WMoS₄ (P3̄m1) was studied in r²SCAN with spin–orbit coupling (remark: The undoped crystal's own electrons and holes change the coefficient by 10 μV/K or more up to 10¹⁸ per cm³ at 900 K, and the second set's often at heavier doping and lower temperature too. Those values hang on the gap, and on giving electrons and holes the same relaxation time. r2SCAN usually makes a gap too narrow. HSE06 gives these bands a gap of 1.33 eV), where its undoped thermopower at 600 K with ∇T along a equals -119 μV/K and its undoped thermopower at 900 K with ∇T along a equals -53 μV/K.

AgInGa₄Te₈ (C2) was studied in HSE06 with spin–orbit coupling, where its Seebeck coefficient at zero doping and T = 600 K equals -372 μV/K and its Seebeck coefficient at zero doping and T = 900 K equals -276 μV/K.